crystal & space group & case & theory & ΔEQ(Au) [mm/s] & zz component of the Au electric-field-gradient tensor in its principal axis system [×10²¹ V/m²] & (Vxx − Vyy)/Vzz at the Au site \\
\hline
Au1 Cu2 Ge1 & Pnma & 197Au Mössbauer spectrum & r2SCAN & 0.43 & 4.02 & 0.29 \\